Computed values

PBE run on hexagonal close-packed Ni finished: lowest ω_opt(Γ) (< 0 if imaginary) = 140.8 1/cm
r2SCAN run on rutile SnO2 (P42/mnm), +1.5% biaxial strain in the (110) plane, other dimensions held finished: reciprocal of the direction-averaged inverse hole effective mass = 1.468 mₑ, energy relative to the unstrained structure = 8.761 meV atom⁻¹, average in-plane stress (σ_xx + σ_yy)/2 (tensile > 0) = 7.971 GPa
PBEsol run on Al2Ga2SbAs3 (Fmm2, No. 42), +5.4% [001]/[010] shear strain finished: computed band gap = 0.35 eV
PBE run on CdI2, two-dimensional (2D) nanosheet finished: mean in-plane stiffness (2D Young's modulus) = 20.68 N/m